According to PBE0-D3(BJ)//ωB97X-D3(BJ), gaseous WF(OH)⁻ (quartet, anion of: fluoro(hydroxo)tungsten) (remark: the doublet is spin-contaminated, so the true gap may differ much) has a relative electronic energy of the doublet state (quartet = 0) of 0.32 eV.

At the PBE0-D3(BJ)//ωB97X-D3(BJ) level, gaseous Ni(OH)2⁺ (quartet, cation of: dihydroxonickel) (remark: the doublet is spin-contaminated, so the true gap may differ much) shows a relative electronic energy of the doublet state (quartet = 0) of 0.42 eV.

At the PBE0-D3(BJ)//ωB97X-D3(BJ) level, gaseous WCp(CO)2 (name: dicarbonyl(cyclopentadienyl)tungsten) (remark: a ground state's spin is unsure) shows a relative electronic energy of the doublet state (quartet = 0) of 0.03 eV.

At the r2SCAN-D4//ωB97X-D3(BJ) level, gaseous MoHF3⁻ (quartet, anion of: trifluorohydridomolybdenum) shows a relative electronic energy of the doublet state (quartet = 0) of 0.44 eV.

According to PBE0-D3(BJ)//ωB97X-D3(BJ), gaseous TiCl (name: titanium monochloride) (remark: the doublet is spin-contaminated, so the true gap may differ much) has a relative electronic energy of the doublet state (quartet = 0) of 0.56 eV.

According to ωB97M-V//ωB97X-D3(BJ), gaseous TiCpMe⁻ (quartet, anion of: (cyclopentadienyl)(methyl)titanium) (remark: the doublet is spin-contaminated, so the true gap may differ much; a ground state's spin is unsure; more diffuse functions might bind the anion more) has a relative electronic energy of the doublet state (quartet = 0) of 0.04 eV.

At the B2GP-PLYP-D3(BJ)//ωB97X-D3(BJ) level, gaseous MoMeF2 (name: difluoro(methyl)molybdenum) (remark: the doublet is spin-contaminated, so the true gap may differ much) shows a relative electronic energy of the doublet state (quartet = 0) of 0.59 eV.

At the PBE0-D3(BJ)//ωB97X-D3(BJ) level, gaseous FeF(CO)3 (name: tricarbonylfluoroiron) (remark: a ground state's spin is unsure) shows a relative electronic energy of the doublet state (quartet = 0) of 0.14 eV.

According to r2SCAN-D4//ωB97X-D3(BJ), gaseous Ru(NH2)2⁻ (quartet, anion of: diamidoruthenium) (remark: a structure keeps a stray imaginary mode) has a relative electronic energy of the doublet state (quartet = 0) of 0.24 eV.

According to B2GP-PLYP-D3(BJ)//ωB97X-D3(BJ), gaseous MoCl2(NCMe)⁻ (quartet, anion of: (acetonitrile)dichloromolybdenum) (remark: a ground state's spin is unsure) has a relative electronic energy of the doublet state (quartet = 0) of -0.02 eV.

At the r2SCAN-D4//ωB97X-D3(BJ) level, gaseous CoCp(C2H4)⁺ (quartet, cation of: (cyclopentadienyl)(ethylene)cobalt) (remark: the doublet is spin-contaminated, so the true gap may differ much) shows a relative electronic energy of the doublet state (quartet = 0) of 0.08 eV.

At the B2GP-PLYP-D3(BJ)//ωB97X-D3(BJ) level, gaseous Fe(acac)2⁻ (quartet, anion of: bis(acetylacetonato)iron) (remark: the doublet is spin-contaminated, so the true gap may differ much) shows a relative electronic energy of the doublet state (quartet = 0) of 0.63 eV.

At the PBE0-D3(BJ)//ωB97X-D3(BJ) level, gaseous CoOCl2 (name: dichlorooxocobalt) (remark: the doublet is spin-contaminated, so the true gap may differ much) shows a relative electronic energy of the doublet state (quartet = 0) of 0.53 eV.

According to ωB97M-V//ωB97X-D3(BJ), gaseous Mn(CO)3 (name: tricarbonylmanganese) (remark: the doublet is spin-contaminated, so the true gap may differ much) has a relative electronic energy of the doublet state (quartet = 0) of 0.46 eV.

At the PBE0-D3(BJ)//ωB97X-D3(BJ) level, gaseous W(CO)2(NH3)⁺ (quartet, cation of: amminedicarbonyltungsten) shows a relative electronic energy of the doublet state (quartet = 0) of 0.24 eV.

At the B2GP-PLYP-D3(BJ)//ωB97X-D3(BJ) level, gaseous RhI⁺ (quartet, cation of: rhodium monoiodide) (remark: the doublet is spin-contaminated, so the true gap may differ much; a ground state's spin is unsure) shows a relative electronic energy of the doublet state (quartet = 0) of 0.17 eV.

According to PBE0-D3(BJ)//ωB97X-D3(BJ), gaseous Rh(OH)⁺ (quartet, cation of: hydroxorhodium) (remark: the doublet is spin-contaminated, so the true gap may differ much; a ground state's spin is unsure) has a relative electronic energy of the doublet state (quartet = 0) of 0.15 eV.

At the PBE0-D3(BJ)//ωB97X-D3(BJ) level, gaseous MoMeCl3⁻ (quartet, anion of: trichloro(methyl)molybdenum) (remark: the doublet is spin-contaminated, so the true gap may differ much) shows a relative electronic energy of the doublet state (quartet = 0) of 0.56 eV.

At the PBE0-D3(BJ)//ωB97X-D3(BJ) level, gaseous CoCl⁻ (quartet, anion of: cobalt monochloride) (remark: the doublet is spin-contaminated, so the true gap may differ much) shows a relative electronic energy of the doublet state (quartet = 0) of 0.44 eV.

At the PBE0-D3(BJ)//ωB97X-D3(BJ) level, gaseous MoCl3(OEt)⁻ (quartet, anion of: trichloro(ethoxo)molybdenum) (remark: the doublet is spin-contaminated, so the true gap may differ much) shows a relative electronic energy of the doublet state (quartet = 0) of 0.53 eV.

According to B2GP-PLYP-D3(BJ)//ωB97X-D3(BJ), gaseous Si(NH3)⁻ (quartet, in loosely held pieces, anion of: amminesilicon) (remark: the doublet is spin-contaminated, so the true gap may differ much) has a relative electronic energy of the doublet state (quartet = 0) of 0.45 eV.

At the r2SCAN-D4//ωB97X-D3(BJ) level, gaseous Co(OAc)2 (name: bis(acetato)cobalt) shows a relative electronic energy of the doublet state (quartet = 0) of 0.21 eV.

According to B2GP-PLYP-D3(BJ)//ωB97X-D3(BJ), gaseous Nb(NMe2)⁺ (quartet, cation of: (dimethylamido)niobium) (remark: the doublet is spin-contaminated, so the true gap may differ much) has a relative electronic energy of the doublet state (quartet = 0) of 0.53 eV.

According to ωB97M-V//ωB97X-D3(BJ), gaseous ZrCp(OH)⁻ (quartet, anion of: (cyclopentadienyl)(hydroxo)zirconium) (remark: a ground state's spin is unsure) has a relative electronic energy of the doublet state (quartet = 0) of -0.18 eV.